Computed values

formula, space group, method, Fe orbital moment for magnetization along the b axis [μ_B], Fe orbital magnetic moment (spin quantization axis along [−0.13 0 1]) [μ_B]
As1 Fe2 Ni8, C2/m, r²SCAN+SOC, 0.053, 0.053